Calculated properties

harmonic transition-state theory on r2SCAN+rVV10//rev-vdW-DF2 run on reaction Rh(cod)* + O* → Rh* + cyclo[CH(O)CH2CH2CHCHCH2CH2CH]* on Rh(211), cod: 1,5-cyclooctadiene (remark: the same calculation in rev-vdW-DF2 missed its lab check on barriers; the saddle has no imaginary mode on a rigid slab; the saddle is only one stage's, and another may be higher; DFT didn't follow the whole path; the slab's lower magnetic state isn't used) finished: 200 °C forward rate constant per site at unit coverages, log10(k/s⁻¹) = -17.2, 300 °C forward rate constant per site at unit coverages, log10(k/s⁻¹) = -12.3, 400 °C forward rate constant per site at unit coverages, log10(k/s⁻¹) = -8.8, log10 of the reverse rate coefficient in s⁻¹ per surface site at 300 °C, for unit coverages of the reacting species = -3.3
harmonic transition-state theory on optB88-vdW//rev-vdW-DF2 run on reaction Ru(CH2CHCHCH2)(PhEt)* + O* → Ru(cyclo[C(CH2CH2)CHCHCHCHCH])(CH2CHCHCH2)* + OH* on Ru(10-15), PhEt: ethylbenzene (remark: the same calculation in rev-vdW-DF2 missed its lab check on barriers; only an estimate, as no saddle converged; further bonds break past the saddle) finished: 200 °C forward rate constant per site at unit coverages, log10(k/s⁻¹) = -5.5, 300 °C forward rate constant per site at unit coverages, log10(k/s⁻¹) = -2.4, 400 °C forward rate constant per site at unit coverages, log10(k/s⁻¹) = -0.2
harmonic transition-state theory on RPBE//rev-vdW-DF2 run on dissociation step *CH₃OH → *CH₃ + *OH on the (321) facet of Mo finished: log10 of the forward rate constant in s⁻¹ at 200 °C = 6.8, log10 of the forward rate constant in s⁻¹ at 300 °C = 8.1, log10 of the forward rate constant in s⁻¹ at 400 °C = 9.0, log10 of the reverse rate coefficient in s⁻¹ per surface site at 300 °C, for unit coverages of the reacting species = -12.6, log10 of the reactive sticking coefficient at 300 °C = -4.7
harmonic transition-state theory on r2SCAN+rVV10//rev-vdW-DF2 run on IrCl(CO)(a) → Ir(CO)(a) + Cl(a) on the Ir(111) facet (remark: the same calculation in rev-vdW-DF2 missed its lab check on barriers) finished: log10 of the forward rate constant in s⁻¹ at 200 °C = 5.2, log10 of the forward rate constant in s⁻¹ at 300 °C = 6.6, log10 of the forward rate constant in s⁻¹ at 400 °C = 7.6, log10 of the reverse rate coefficient in s⁻¹ per surface site at 300 °C, for unit coverages of the reacting species = 10.4